Simulation summary

| formula | space group | case | theory | result |
|---|---|---|---|---|
| Sc2HgB3 | P-3m1, No. 164 | (0001)-oriented surface, slab: large | r2SCAN | oxygen adsorption energy calculated with the r²SCAN functional 1.61 eV |
| Na4LiCu5O6F2 | P2_1/m, No. 11 | (001)-oriented surface | r2SCAN | oxygen adsorption energy calculated with the r²SCAN functional 3.70 eV; E_ads(O) − E_ads(OOH) (r²SCAN) -0.44 eV |
| Ti4NiAg4 | I4/mmm | (001) surface, slab: large | r2SCAN | oxygen adsorption energy calculated with the r²SCAN functional -0.15 eV |
| VNi4Pt6Au3 | P4/mmm | (001) surface, slab: large | r2SCAN | oxygen adsorption energy calculated with the r²SCAN functional 2.68 eV; ΔE_OOH* (r2SCAN) 4.23 eV; E_ads(O) − E_ads(OOH) (r²SCAN) -1.55 eV |